HSE06 on r2SCAN geometries predicts that an O atom (bonded to 3 In and 1 Ga; 3.86 Å from the defect) at an O vacancy (charge 0; the missing O was bonded to 2 In, 1 Ga and 1 Zn; nearest metals Zn at 1.5 Å, In at 1.9 Å, Ga at 2.1 Å, In at 3.0 Å and Ga at 3.6 Å) in a-InGaZnO4 (cooling rate 3 K/ps) (remark: such values missed their lab check; a learned potential made the glass; includes a lasting rearrangement of the glass) has a quadrupole coupling C_Q of ¹⁷O of -2.59 MHz.
CCSD(T)//ωB97X-D3(BJ) predicts that the gas-phase EI fragmentation WH2F + e⁻ → [WHF]⁺ + H + 2e⁻ (remark: not checked against measurements) has a thermochemical threshold energy at 0 K of 11.31 eV.